First-principles data

r2SCAN run on Ga6Y17GdO36 (space group Cm, No. 8) finished: E_form = -3.37 eV atom⁻¹
r2SCAN run on wurtzite MgSe (space group P63mc) finished: E_form = -1.48 eV atom⁻¹ [observed: MgSe (phase not stated): formation enthalpy -65.2 kcal/mol (298 K)]
r2SCAN run on Zr6Ba2N9 (space group P-31m, No. 162) finished: E_form = -1.70 eV atom⁻¹
HSE06 run on AlAgSr2As2Se (space group R3m, No. 160) finished: E_form = -1.11 eV atom⁻¹
r2SCAN+rVV10 run on Sc2NCl2 (space group R-3m, No. 166) finished: E_form = -2.22 eV atom⁻¹
r2SCAN run on ThZnSi2 (space group P-3m1) finished: E_form = -0.47 eV atom⁻¹
r2SCAN+rVV10 run on Zn12Mg3GeF32 (space group C2, No. 5) finished: E_form = -2.81 eV atom⁻¹
r2SCAN run on HfLa2N3 (space group C2/m, No. 12) finished: E_form = -1.65 eV atom⁻¹
r2SCAN+U run on Cs7Fe8Ge15O48As (space group P1, No. 1) finished: E_form = -1.87 eV atom⁻¹
r2SCAN+rVV10 run on ordered Hf0.5Ti1.5S3 (space group R-3, No. 148) finished: E_form = -1.69 eV atom⁻¹
r2SCAN run on Mg2Te3O8 (space group C2/c, No. 15) finished: E_form = -1.74 eV atom⁻¹
r2SCAN run on Na2NiAl10O17 (space group R3m) finished: E_form = -3.02 eV atom⁻¹